DFT results

formula, space group, case, theory, remark, result
NbMn, Pm-3m, -, mBEEF, -, mean density of states in a window of roughly ±0.4 eV centred on EF 0.385 states/eV per atom
TaCu₃Zn₂, P4/mmm, -, DFT (PBEsol), -, mean density of states in a window of roughly ±0.4 eV centred on EF 0.409 states/eV per atom
Mo₄C₃Si, Pmm2, "Si_C⁰ (site 3 of 3), calculated in a cell of 32 atoms", r2SCAN meta-GGA, -, average outward breathing displacement of the defect's nearest neighbours 0.140 angstrom; largest atomic shift in the host crystal 0.171 angstrom
Mg5Zr4, I4/mmm, "(110) surface, 13.9 Å film", rMS-RPBEl, -, mean density of states in a window of roughly ±0.2 eV centred on EF 1.183 states/eV per atom
Ni₈Cu₂Au, C2/m, -, EAM (force field), -, G_VRH 65.04 GPa; isotropic Young's modulus in the Voigt–Reuss–Hill (VRH) scheme 171.0 GPa; max. Γ phonon freq. (computed cell) 291.9 1/cm; ΔH_mix relative to Ni₈Cu₃ (C2/m) and Ni₈Au₃ (C2/m) -10.24 meV/atom; Poisson's ratio (Voigt–Reuss–Hill average) 0.315; longitudinal acoustic velocity (polycrystalline average) 4.818 km/s
Sc6ReO12, R-3, "neutral O vacancy (3-fold site), 38-atom cell, from the pure elements", DFT (PBEsol), doubtful: the cell isn't fully relaxed, E_f 4.47 eV
Zn2Sn2AsSb3, C2, -, rSCAN, doubtful: it includes the strain energy of another functional's geometry, enthalpy of formation -0.14 eV per atom
Bi₂InO₄F, C2/m, "(0 1 0) face, thickness t = 3.4 Å", r2SCAN meta-GGA, -, CBM depth below vacuum 2.90 eV
ordered Zr₀.₅Ti₀.₅Se₂, P2/m, "Hf_Zr, site fraction 1/4", vdW-DF, doubtful: it includes the strain energy of another functional's geometry, substitution energy 0.07 eV
MgCd₂ZnS₄, R3m, -, DFT (PBEsol), -, min. optical phonon freq. at Γ (imag. as negative) 35.42 1/cm
trirutile MgBi₂O₆, -, "Ni_Bi, site fraction 1/8", HSE06 hybrid DFT, doubtful: it includes the strain energy of another functional's geometry, substitution energy 3.79 eV
Ba7Sr4Ca, P-3m1, "(10-10) surface, 5.8 Å film", r2SCAN meta-GGA, -, avg. NN distance rNN 4.046 angstrom; z_max − z_min of the slab's atomic positions 4.800 angstrom; min. internuclear distance 3.937 angstrom
Sc₂Ti₂Sn₂O, I4/mmm, "(1 0 0) face, thickness t = 8.2 Å", r2SCAN meta-GGA, -, surface energy σ 1.45 J/m²
FePtPdCu, I-4m2, -, mBEEF, -, mean density of states in a window of roughly ±0.4 eV centred on EF 0.427 states/eV per atom; spin polarization around the Fermi energy -38.03 %; highest spin moment of any atom 3.411 μ_B
ordered Si₁.₅Ge₀.₅C, P-4m2, "Cᵢ⁰, 48-atom host supercell, chemical potentials taken from the elemental phases", r2SCAN meta-GGA, doubtful, E_f 2.65 eV
LaYMg₆, P4/mmm, -, HSE06 hybrid DFT, -, bulk modulus 40 GPa
PbCdSn2Se4, P2/m, "neutral Cd-on-Sn antisite (site 2 of 2), 32-atom cell", PBE0, -, calculated widest band gap in the vicinity of the Fermi level 0.943 eV; calculated energy separation between the highest filled and lowest empty states 0.943 eV
BaSrPt2In4, P-1, -, DFT (PBEsol), -, mean density of states in a window of roughly ±0.4 eV centred on EF 0.428 states/eV per atom; ΔH_mix relative to BaPtIn₂ (Cmcm) and SrPtIn₂ (Cmcm) 4.032 meV/atom
CaAg₂Sn₂, Fmmm, -, DFT (PBEsol), -, mean density of states in a window of roughly ±0.4 eV centred on EF 0.369 states/eV per atom
MgCd₅Te₆, P2, "Bi_Cd (site 3 of 3), site fraction 1/10", DD-RSH-CAM, doubtful, total spin magnetic moment of the cell 1 μ_B
W₂B, I4/mcm, "Bi_W, site fraction 1/16", SevenNet-l3i5 (machine-learned potential), -, substitution energy 3.70 eV
Fe₂Co, I4/mmm, "(1 1 0) face, thickness t = 7.9 Å", HSE12s, "doubtful: the cells may be in different spin or electronic states, so their differences needn't come from the stated change", mean density of states in a window of roughly ±0.2 eV centred on EF 0.273 states/eV per atom; spin polarization around the Fermi energy -16.92 %; highest spin moment of any atom 3.378 μ_B
NaCuAgPS₄, I-4, -, HSE06 hybrid DFT, -, enthalpy of formation -0.56 eV per atom
Rb₂NaMnH₆, P-3m1, "V_Mn⁰, calculated in a cell of 60 atoms", HISS, -, calculated energy separation between the highest filled and lowest empty states 2.351 eV; total spin magnetic moment of the cell 13 μ_B
Ti₅V₃O₁₆, P1, -, WC, -, total magnetic moment per atom 0.12 μB/atom
Ga₅Al₂As₃Sb₄, Imm2, "Ga_Sb⁰ (next to 2 Al and 2 Ga), 28-atom host supercell, chemical potentials taken from the elemental phases", DFT (PBEsol), doubtful, E_f 1.30 eV
Na₂CdSiSe₄, I-4, "(1 0 0) face, thickness t = 16.7 Å", r2SCAN meta-GGA, -, ionization energy 5.87 eV
CdGaSbSe, R3m, "(11-20) face, thickness t = 19.4 Å", HISS+SOC, doubtful: it includes the strain energy of another functional's geometry, surface energy σ 0.46 J/m²
Hf₂NiC, Cmcm, "(1 1 0) face, thickness t = 9.8 Å", WC, -, mean density of states in a window of roughly ±0.2 eV centred on EF 0.623 states/eV per atom
Pd₂CdIn₅, Amm2, -, r2SCAN meta-GGA, doubtful: the cell and its end members may not have kept one structure, ΔH_mix relative to PdIn₃ (Cmcm) and PdCd₃ (Cmcm) -7.192 meV/atom
Mg3Y2Au4, P-3m1, "(11-20) surface, 9.5 Å film", r2SCAN meta-GGA, -, work function φ 3.66 eV
Al₂Te₃, Cc, "(0 1 0) face, thickness t = 6.3 Å", DFT-LDA, -, ionization energy 5.13 eV